DFT results

DFT (r2SCAN) gives iron-silicon-phosphorus glass (69 at.% Fe, 20 at.% Si and 11 at.% P) (remark: a learned potential made the glass) a density of 6.722 g/cm^3, a mean coordination number ⟨r⟩ of 12.0, an average bond distance of 2.555 angstrom and a formation energy per atom (E<sub>form</sub>) of -0.135 eV/atom.
r²SCAN+rVV10 gives amorphous Hf<sub>20.5</sub>Zr<sub>7.6</sub>Y<sub>5.7</sub>Si<sub>4.2</sub>O<sub>40.4</sub>N<sub>21.7</sub> (remark: a learned potential made the glass) a density of 7.592 g/cm^3, a Young's modulus of 150 GPa, an average cation coordination number of 5.85, an average bond distance of 2.134 angstrom and a formation energy per atom (E<sub>form</sub>) of -2.92 eV/atom.
r²SCAN+rVV10 predicts that amorphous Sn<sub>20.9</sub>Zn<sub>11.9</sub>Si<sub>4.5</sub>O<sub>62.7</sub> (remark: a learned potential made the glass) has a density of 5.790 g/cm^3, a Young's modulus of 111 GPa, an average cation coordination number of 5.17, an average bond distance of 2.010 angstrom and a formation energy per atom (E<sub>form</sub>) of -1.86 eV/atom.
DFT (r2SCAN) predicts that cobalt-silicon-boron glass (66 at.% Co, 5 at.% Si and 29 at.% B) (remark: a learned potential made the glass) has a density of 7.843 g/cm^3, a mean coordination number ⟨r⟩ of 11.8, an average bond distance of 2.350 angstrom and a formation energy per atom (E<sub>form</sub>) of -0.0461 eV/atom.